First-principles data

r2SCAN-L predicts that Sr2N2Cl (C2/c) has a computed band gap of 0.0 eV.
HSE03 gives Al₂In₂N₃P (Cm) (uniaxial strain ∥ [001]: +1%) a computed band gap of 0.3 eV.
hybrid DFT (HSE06) gives Ba₂Cu₃Ga (Pmm2) a computed band gap of 0.0 eV.
hybrid DFT (HSE06) gives Bi₇In₈P (F4̄3m) a computed band gap of 0.0 eV.
DFT (r2SCAN) predicts that HfO₄Sn (Pnc2) has a computed band gap of 3.7 eV.
hybrid DFT (HSE06) gives CdClF₂Tl (P4mm) a computed band gap of 3.6 eV.
HISS gives Cu3Au-type PbPt₃ a computed band gap of 0.0 eV.
hybrid DFT (HSE06) predicts that cubic zinc sulfide has a computed band gap of 3.4 eV. When it is measured, the band gap is 3.84 eV (β, zincblende).